First-principles data

self-trapped holes (a peroxide at charge +2) in amorphous Ga-Zn oxide (Ga:Zn = 1:1), Fermi level at E_C, referenced to the pristine film
functional: HSE
remark: a learned potential made the glass; not checked against measurements, and a related check on crystals missed
standard deviation over sites of the formation energy at the VBM, charge +2: 0.47 eV

amorphous indium gallium zinc oxide with an atomic ratio of In:Ga:Zn = 2:1:3, O atom (bonded to 2 In, 1 Ga and 1 Zn; 3.20 Å from the defect) at an O vacancy holding one H (charge -1; as H on metal; the missing O was bonded to 2 In and 2 Zn; nearest metals In at 1.4 Å, In at 2.3 Å, Zn at 2.4 Å, Zn at 3.1 Å and Zn at 3.1 Å)
functional: LAK on r²SCAN geometries
remark: such values missed their lab check; a learned potential made the glass; it may ionize in a larger cell; metals trap two of the electrons, and in HSE06 such forms are almost never as stable as charge +1
nuclear quadrupole coupling constant C_Q of ¹⁷O: -2.65 MHz

interstitial H near the interface of SiO2 on relaxed Si0.75Ge0.25(001), 8.6 Å into the Si0.75Ge0.25 from interface 1, bonded to 2 Si at charge +1, bonded to 1 Si at charge -1
functional: HSE
remark: one site in one model; its depth differs with its charge; this method missed its lab check
spacing of the (q/q−1) and (q+1/q) charge transition levels, U_eff = ε(q/q−1) − ε(q+1/q), at q = 0: -0.47 eV

the gas-phase protolysis Ni(EtCp)2 + HI → Ni(EtCp)I + EtCpH, EtCpH: 1-ethylcyclopentadiene
functional: PW6B95-D3(BJ)//ωB97X-D3(BJ)
remark: the same calculation in ωB97M-V missed its lab check on activation energies
enthalpy barrier at 298 K with respect to the free reactants on the triplet potential energy surface: 43.6 kJ mol⁻¹

hexacoordinate site on the (011̄2) face of GaF₃, reaction Ga* + TMEDA(g) → Ga(TMEDA)* (TMEDA = tetramethylethylenediamine) at a top Ga atom (originally bonded to 6 F), in-plane supercell area: 2.01 nm2
functional: ωB97M-V//r²SCAN+rVV10
remark: not checked against measurements
reaction energy of ligand uptake: -3.32 eV

monoclinic ZrO₂ [P2₁/c], scandium–vacancy defect pair (Sc_Zr–Va_O), charge +2, spin 1/2, on the O site with 3 Zr at a mean 2.09 Å, about C1 symmetry, nucleus: Zr with 6 O at 2.03 to 2.26 Å, 3.61 Å from the atom with the most spin
functional: r²SCAN on HSE06 geometries
remark: the isotropic part is numerically unsure by about 3 MHz; the isotropic part lacks core polarization; in a test radical the isotropic part was over 25% off the all-electron value
a_iso(⁹¹Zr): 2.44 MHz

wurtzite ZnO, copper–gallium defect pair (Cu_Zn–Ga_Zn), charge +1, spin 1/2, about C1 symmetry, nucleus: Cu with 4 O at 1.91 to 2.20 Å, part of the defect and with the most spin
functional: r²SCAN on HSE06 geometries
∫(ρ↑ − ρ↓) dV over the atom's Voronoi cell: 0.681 electrons

an O vacancy with added NH near the interface of monoclinic HfO2(001) on amorphous SiO2, 0.7 Å into the monoclinic HfO2 from interface 1
functional: HSE
remark: one site in one model; a metastable level; the passivant doesn't stay bonded at the defect; this method missed its lab check
-1/-2 transition energy with respect to the valence-band top of monoclinic HfO₂: 4.56 eV

AlTi₂N [P6₃/mmc], O bound to the N vacancy, O coordination: 6 Ti, incl. E_f(V_N) vs. elemental N, O source: H₂O, H₂ released
functional: r²SCAN+rVV10 on rescaled r²SCAN geometries
remark: not checked against measurements
solution energy E_sol excluding zero-point energy: 1.25 eV
E_sol incl. r2SCAN ZPE: 1.03 eV

ordered Hf₀.₅Zr₀.₅O₂ [Pc], manganese atom occupying a hafnium lattice site (Mn_Hf), polar orthorhombic phase, Hf and Zr in alternate (001) planes, charge -1, spin 2, about C1 symmetry, nucleus: Hf with 7 O at 2.04 to 2.28 Å, 3.69 Å from the atom with the most spin, mean of 2 alike
functional: HSE
∫(ρ↑ − ρ↓) dV over the atom's Voronoi cell: 0.002 electrons
d-projected spin magnetization within the atom's PAW sphere: 0.003 electrons

Pt [Fm3̄m], vacancy-trapped helium, He at a site neighboring 12 Pt
functional: r²SCAN+rVV10 on rescaled r²SCAN geometries
remark: not checked against measurements; run without spin, though r2SCAN would give the crystal moments
binding energy E_b between the vacancy and the He interstitial (zero-point vibrations omitted, positive if binding is favourable): 3.90 eV
energy released when the vacancy captures an interstitial He atom (positive if exothermic, with r²SCAN zero-point correction): 3.92 eV

Ni(CH₂CHCH₂)(CH₂CHCH) on Al-terminated Ni₂Al₃(101̄1)
functional: rev-vdW-DF2
d_min(Ni–Al), adsorbate Ni to surface Al: 2.36 Å
d_min(C–Al), adsorbate C to surface Al: 2.06 Å
longest Ni–C bond in the adsorbed species: 2.16 Å
r_max(C–C), adsorbate-internal bonds: 1.53 Å